two GaSe-type In₂SeTe layers, Te-In-In-Se (from the bottom) on Se-In-In-Te (from the bottom), AbbA CbbC stacked, registry given bottom first, anions in caps / optB86b-vdW (remark: not checked against measurements) / E_VBM − E_vac (top side) -5.633 eV / conduction band edge with respect to the vacuum level above the slab -4.830 eV